Calculated properties

NiAl (CsCl structure) Σ3 (112)[11̄0] STGB containing interstitial F, solute concentration per unit boundary area: 1.24 nm⁻² by DFT (r2SCAN) (remark: not checked against measurements) -> E_seg at the most stable site vs. the same site type in bulk NiAl (negative if bound) -0.85 eV